Computed values

With r²SCAN, we obtain for cubic Ga2NiFe (space group Fm-3m) a net spin moment of 0.00 μB per atom.